Computed values

formula	space group	system	functional	remark	average DOS within approximately ±0.4 eV of the Fermi level [states/eV per atom]
tetragonal Rb2NaNbOF5	I4mm	neutral Rb vacancy, 30-atom cell	vdW-DF3-opt1	doubtful: the average over energy may be far from the value at the Fermi level itself, and can even change the other way	0.291